compound  space group  system  method  result  experimental value
In6Ga2Te7S  Amm2  uniaxial [100] strain of +1%  r2SCAN meta-GGA  a 6.989 angstrom; unit-cell parameter b 11.98 angstrom; length of lattice vector c 12.01 angstrom; crystal density 5.787 g/cm3; avg. NN distance rNN 2.847 angstrom; smallest first-neighbour distance of sulfur 2.500 angstrom  -
GaBNP  P3m1  at a pressure of 5 GPa  DFT (PBE)  a 3.175 angstrom; length of lattice vector c 5.345 angstrom; crystal density 4.467 g/cm3; avg. NN distance rNN 1.772 angstrom; smallest first-neighbour distance of boron 1.575 angstrom; longest B–neighbour distance in the first coordination sphere 1.575 angstrom  -
HfVSe4  P2/m  -  PBE+D3(BJ)  a 5.932 angstrom; unit-cell parameter b 3.532 angstrom; length of lattice vector c 6.139 angstrom; crystal density 7.040 g/cm3; avg. NN distance rNN 2.549 angstrom; conventional-cell β 90.12 °  -
TiZr2Al  R-3m  uniaxial [11-20] strain of +1.6%  DFT (PBE)  a 4.824 angstrom; length of lattice vector c 11.77 angstrom; crystal density 5.341 g/cm3; avg. NN distance rNN 2.936 angstrom; smallest first-neighbour distance of aluminum 2.952 angstrom; longest Al–neighbour distance in the first coordination sphere 2.970 angstrom  -
alpha-LiFeO2-type LiInO2  -  -  DFT (PBEsol)  a 4.339 angstrom; length of lattice vector c 9.269 angstrom; crystal density 5.852 g/cm3; avg. NN distance rNN 2.174 angstrom; smallest first-neighbour distance of lithium 2.174 angstrom; longest Li–neighbour distance in the first coordination sphere 2.456 angstrom  a = 4.3, c = 9.32 Å (tetragonal α-LiFeO2 structure)
FeZnAsCl  Cm  -2.4% biaxial strain parallel to (001)  PBE+D3(BJ)  a 14.72 angstrom; unit-cell parameter b 3.938 angstrom; length of lattice vector c 6.737 angstrom; crystal density 4.424 g/cm3; avg. NN distance rNN 2.361 angstrom; smallest first-neighbour distance of chlorine 2.395 angstrom  -
ordered Ta0.5Nb0.5P  Pc  +1% biaxial strain parallel to (001)  DFT (PBEsol)  a 4.735 angstrom; unit-cell parameter b 4.735 angstrom; length of lattice vector c 6.068 angstrom; crystal density 8.904 g/cm3; avg. NN distance rNN 2.517 angstrom; smallest first-neighbour distance of tantalum 2.519 angstrom  -
AsB3O6  C2  +1% uniaxial strain along [001]  r2SCAN meta-GGA  a 6.976 angstrom; unit-cell parameter b 5.076 angstrom; length of lattice vector c 6.343 angstrom; crystal density 3.122 g/cm3; avg. NN distance rNN 1.410 angstrom; smallest first-neighbour distance of arsenic 1.769 angstrom  -
RuNi  R-3m  +1% biaxial strain parallel to (0001)  r2SCAN meta-GGA  a 2.627 angstrom; length of lattice vector c 12.42 angstrom; crystal density 10.72 g/cm3; avg. NN distance rNN 2.566 angstrom; smallest first-neighbour distance of ruthenium 2.566 angstrom; longest Ru–neighbour distance in the first coordination sphere 2.627 angstrom  -
MgCd2Zn3O6  C222  -0.5% biaxial strain parallel to (010)  DFT (PBE)  a 4.776 angstrom; unit-cell parameter b 14.45 angstrom; length of lattice vector c 4.771 angstrom; crystal density 5.458 g/cm3; avg. NN distance rNN 2.039 angstrom; smallest first-neighbour distance of zinc 2.013 angstrom  -
WNb2Mo3Co7  R3m  -  DFT (PBEsol)  a 4.729 angstrom; length of lattice vector c 25.35 angstrom; crystal density 10.86 g/cm3; avg. NN distance rNN 2.466 angstrom; smallest first-neighbour distance of cobalt 2.349 angstrom; longest Co–neighbour distance in the first coordination sphere 2.837 angstrom  -
alpha-cristobalite SiO2  -  uniaxial [110] strain of +1%  DFT (PBE)  a 5.116 angstrom; length of lattice vector c 7.122 angstrom; crystal density 2.141 g/cm3; avg. NN distance rNN 1.625 angstrom; smallest first-neighbour distance of oxygen 1.625 angstrom; longest O–neighbour distance in the first coordination sphere 1.625 angstrom  unstrained SiO2 (cristobalite, P41212): density = 2.26 g/cm³ (X-ray density, phase in fly ash sintered at 1200 C, X-ray diffraction); unstrained SiO2 (α-cristobalite, P41212): a = 4.978, c = 6.948 Å
CdHgPBr  Pmm2  at 2 GPa  DFT (PBEsol)  a 4.385 angstrom; unit-cell parameter b 4.442 angstrom; length of lattice vector c 5.678 angstrom; crystal density 6.364 g/cm3; avg. NN distance rNN 2.507 angstrom; smallest first-neighbour distance of cadmium 2.467 angstrom  -
MgZnGeO4  I212121  uniaxial [010] strain of -1.2%  DFT (PBE)  a 6.803 angstrom; unit-cell parameter b 7.053 angstrom; length of lattice vector c 7.310 angstrom; crystal density 4.286 g/cm3; avg. NN distance rNN 1.840 angstrom; smallest first-neighbour distance of magnesium 1.983 angstrom  -
NbVN2  P-6m2  -  r2SCAN meta-GGA  a 2.857 angstrom; length of lattice vector c 5.519 angstrom; crystal density 7.316 g/cm3; avg. NN distance rNN 2.124 angstrom  -
Ni7Ge2Si2  P3m1  -  DFT (PBEsol)  a 3.885 angstrom; length of lattice vector c 9.789 angstrom; crystal density 7.947 g/cm3; avg. NN distance rNN 2.307 angstrom; smallest first-neighbour distance of germanium 2.243 angstrom; longest Ge–neighbour distance in the first coordination sphere 2.668 angstrom  -